First-principles data

An O atom (bonded to 2 In and 1 Ga at 1.88 to 2.22 Å) in low-density amorphous InGaZnO₄ (5.53 g/cm³) (defect-free, melt-quenched sample 2) was studied in HSE06 on r2SCAN geometries (remark: such values missed their lab check; a learned potential made the glass), where its ¹⁷O quadrupole coupling C_Q (eQV_zz/h) equals -3.86 MHz.